* MgO2 in Pa-3: PBEsol static dielectric constant 6.6
* KZnP (potassium zinc phosphide) in No. 194: r2SCANh calculated energy gap 1.86 eV
* Ga3AlPAs3 in No. 156, -2% (0001) biaxial strain: GFN1-xTB (tight binding) E_strain 8.081 meV per atom, average in-plane stress (tensile positive) -2.988 GPa
* HfSnPtS6 in P312: vdW-DF E_f -0.89 eV atom⁻¹
* PdF2-type magnesium fluoride, at p = 8 GPa: HSE06 calculated energy gap 9.93 eV [experiment: MgF2 (P42/mnm) at ambient pressure: band gap = 12.0 eV]
* KSnP in R3m: PBEsol E_f -0.37 eV atom⁻¹
* Ag2HgGeTe4 in I-42m: LDA (remark: without LO-TO splitting) top zone-centre optical mode 216 1/cm
* RbCuZnSe2 (rubidium copper zinc selenide) in No. 67: rSCAN calculated energy gap 2.08 eV
* Li2InGaS4 (lithium indium gallium sulfide) in No. 82: MACE-MPA-0 (machine-learned potential) wavenumber of the lowest-lying optical phonon at the Brillouin zone centre (negative if imaginary) 102.8 1/cm
* In2Al5As4Bi3 in No. 160, ε_[1-100] = -0.8%, uniaxial: PBEsol mean atomic volume 27.9 Å3/atom
* Pt3Rh intermetallic in No. 221: PBEsol electronic DOS in a window of about ±0.2 eV centered on the Fermi energy 1.794 states/eV per atom, ⟨vF⟩ 3.204 10⁵ m/s
* RuIrAu2 in I-4m2: HSE06 wavenumber of the lowest-lying optical phonon at the Brillouin zone centre (negative if imaginary) 122.9 1/cm